Calculated properties

According to r2SCAN0, rock-salt EuO has an incompressibility of 100 GPa. As measured, EuO (Fm-3m) has a bulk modulus of 97 GPa (halite, isothermal). According to MS2, cubic NaBrO₃ in P2₁3 has an incompressibility of 30 GPa. As measured, it has a bulk modulus of 30.8 GPa (298 K, adiabatic).